According to GGA-PBEsol, double perovskite MgLa<sub>2</sub>GeO<sub>6</sub> (-3% biaxial strain in the (0001) plane, other dimensions held) has a calculated bandgap of 4.32 eV.
According to HSE06@PBE, Ge3Sn2SiN8 [Pm] has a calculated bandgap of 2.79 eV.
At the r²SCAN level, α-Zn<sub>2</sub>V<sub>2</sub>O<sub>7</sub> (on the lattice of Ni2V2O7) shows an average nearest-neighbor distance of 1.738 angstrom and a mean bond length between the Zn site and its 5 nearest neighbours of 2.007 angstrom.
At the rVV10 level, C4H10N2O4 [Pccn] (-2% biaxial strain in the (010) plane) shows an electron band mass of 3.53 mₑ.
According to LDA, Cd<sub>3</sub>Sn<sub>2</sub>Se<sub>2</sub>Te<sub>3</sub> [No. 12] (on the lattice of Pb3Sn2Se2Te3) has a density of states within about 0.2 eV of the Fermi energy of 0.113 states/eV per atom.
At the r²SCAN level, ordered ZrPdCuGa<sub>0.5</sub>Al<sub>0.25</sub>In<sub>0.25</sub> [No. 121] shows a density of states within about 0.4 eV of the Fermi energy of 0.391 states/eV per atom.
According to r²SCAN, Zr<sub>4</sub>MoGa intermetallic [No. 124] has a density of states within about 0.4 eV of the Fermi energy of 0.991 states/eV per atom, a shear modulus (VRH average) of 34.96 GPa, an aggregate Young's modulus Y (VRH) of 95.43 GPa, a c<sub>11</sub> of 168.1 GPa, a c<sub>12</sub> of 98.64 GPa and a c<sub>13</sub> of 90.59 GPa.
At the PET-OMat-S+D3(BJ) (machine-learned potential) level, B<sub>4</sub>P<sub>3</sub>As [No. 160] shows a shear modulus (VRH average) of 143.9 GPa, an aggregate Young's modulus Y (VRH) of 327.8 GPa, a c<sub>11</sub> of 355.2 GPa, a c<sub>12</sub> of 57.00 GPa, a c<sub>13</sub> of 40.01 GPa and a c<sub>33</sub> of 377.2 GPa.